crystal & case & theory & remark & energy of molecular adsorption, with negative values meaning bound [eV] \\
\hline
methylated a-SiO2 (SiOCH model, 2.8 Si-CH3/nm², 1.4 OH/nm²) after the reaction O-H* + WF6 → O-WF5* + HF & H2 adsorbed, 1.45 nm² supercell & rev-vdW-DF2//r2SCAN+rVV10 & not checked against measurements; one patch of a glass that a learned potential made; the slab may have a lower form & -0.10 \\